DFT results

FrZnI₃(110) slab (space group Cmc2₁), 14.5 Å thick film | r2SCAN | ionization energy 5.7 eV
ordered In₀.₅Al₀.₅S(100) slab (space group C2), 20.0 Å thick film | optB88-vdW | ionization energy 4.7 eV
SrAg₂Te₂(001) slab (space group C2/c), 10.1 Å thick film | optPBE-vdW | ionization energy 4.9 eV
Gd3CuO6 (space group P-1), (110) surface, 11.8 Å film | HISS | ionization energy 7.1 eV
CsTl2NbTe4 (space group I-42m), (001) surface, 9.0 Å film | PBEsol | ionization energy 5.2 eV
AgCl (silver(I) chloride) (space group P4₂/mnm), (100) facet, 10.6 Å thick film | mTASK | ionization energy 5.9 eV; vs expt.: AgCl (Fm-3m): ionisation energy 6 eV (photoemission threshold)
BeZnS₂, slab cut parallel to the (11-20) plane, ~7 Å thick ({110} of the parent cubic lattice) | PBEsol | ionization energy 6.3 eV
LaCuS₂(11-20) slab (space group P3m1), 10.1 Å thick film | r2SCAN+rVV10 | ionization energy 4.1 eV
Cd2OSe (space group Cmc21), (100) surface, 5.6 Å film | LDA | ionization energy 5.4 eV
FrNa2Bi, (010) film, about 8 Å thick (on the ordered crystal's own axes), with K for the outermost Na | PBEsol | ionization energy 2.0 eV
YScAl₂N₄(11-20) slab (space group R3m), 7.8 Å thick film | vdW-DF3-opt1 | ionization energy 3.8 eV
La2GeI2 (space group R-3m), sheet, 2 layers | HSE06+D3 | ionization energy 5.2 eV
InPbClI₂, Te_I in a sheet, 25% Te-doped | TASK (remark: doubtful) | ionization energy 4.9 eV
AgInSe₂ (silver indium diselenide), slab cut parallel to the (11-20) plane, ca. 9 Å thick, in the ordered crystal's own setting | HISS (remark: doubtful: this k-mesh is coarse for a metal) | ionization energy 6.3 eV
MgCd₃S₂Te₂(010) slab (space group Cm), 10.9 Å thick film | PBEsol | ionization energy 5.6 eV
SrTeO4, (100) film, about 8 Å thick | HISS | ionization energy 8.4 eV
ordered GaSe₀.₅S₀.₅, Sb_Se in a sheet, site fraction 1/8 | LDA | ionization energy 5.6 eV
ordered Si₀.₅Sn₀.₅(001) slab (space group Fmmm), d_slab = 11.0 Å, hydrogen termination | r2SCAN+SOC | ionization energy 4.2 eV
Ga5NP3As (space group R3m), (11-20) surface, 7.5 Å film | r2SCAN+D3(BJ) | ionization energy 5.5 eV
CdHg₂SSe₂(100) slab (space group Cmc2₁), 12.8 Å thick film | HSE06 | ionization energy 6.2 eV
ordered MoSe₀.₅Te₁.₅ (space group C2/m), free-standing 2D crystal, 1 ML | rev-vdW-DF2 (remark: doubtful) | ionization energy 5.0 eV
BaPdS₂, slab cut parallel to the (110) plane, around 11 angstroms thick, outermost barium swapped out for lead | PBEsol | ionization energy 4.8 eV
Rb₂MgCdF₆(110) slab (space group Fm-3m), 6.0 Å thick film | PBEsol | ionization energy 6.9 eV
ZrTiI4 (space group Cm), sheet, 2 layers | r2SCAN+D3(BJ) (remark: doubtful) | ionization energy 4.2 eV
VTeI (space group P2₁/m), free-standing 2D crystal, 2-layer | rSCAN | ionization energy 5.3 eV
CaSn₂Bi₂(0001) slab (space group R-3m), 8.9 Å thick film | r2SCAN+D3(BJ) | ionization energy 4.0 eV
VTeSe4, sheet | TM | ionization energy 5.0 eV
Sn₂Ge₂S₃Se₅, free-standing 2D crystal | PBEsol+D3(BJ) (remark: doubtful) | ionization energy 6.1 eV
ordered Hg₀.₇₅Zn₀.₂₅Te(11-20) slab (space group R3m), 11.3 Å thick film | N12 | ionization energy 4.7 eV
BaTiO₃ (barium titanium oxide) (space group P2₁/m), (001) facet, 6.3 Å thick film | vdW-DF | ionization energy 4.9 eV
barite-type strontium sulphate(001) slab, 3.4 Å thick film | HSEsol | ionization energy 8.0 eV
FrAuSe(100) slab (space group Cmcm), 3.6 Å thick film | r2SCAN | ionization energy 3.9 eV